First-principles data

compound	space group	method	shear modulus of elasticity [GPa]	modulus of elasticity in tension [GPa]
cubic AcTiO3	Pm-3m	r²SCAN	78	205
tetragonal ordered CdTe0.5S0.5	I-42d	r²SCAN+rVV10	15	41
tetragonal GeVO4	P-42_1m	r²SCAN+U	144	364
brownmillerite-type Ca2CoAlO5	-	r²SCAN+U	64	167
NiRuSbO6	Cmmm	r²SCAN+U	93	242
orthorhombic TaWNi6	Pmm2	r²SCAN	99	263
triclinic Na4FeOsW2O12	P-1	r²SCAN+U	95	232
Mn2Fe5GaN8	I4/mmm	r²SCAN	116	297
hexagonal Lu2Co15Ru2	P6_3/mmc	r²SCAN	76	198
monoclinic Fe9Al13Ge2	C2/m	r²SCAN	106	248
VRuAs	P-62m	r²SCAN	95	245
monoclinic CuMn4SbTe3	Cm	r²SCAN+rVV10	18	45
monoclinic Mo5O14	P2/m	r²SCAN+U	25	64
monoclinic Ba3Mg4Hg2Bi6	C2/m	r²SCAN	20	50
tetragonal Mn5SiB2	I4/mcm	r²SCAN	135	317
orthorhombic CuNiGeO4	Imma	r²SCAN+U	75	198